DFT results

compound  symmetry  system  theory  theoretical widest gap near the Fermi level [eV]  theoretical gap between filled and empty levels [eV]
Hf3S4Se2  P31m  neutral S interstitial, 27-atom cell  HSE06+D3(BJ)  1.676  1.676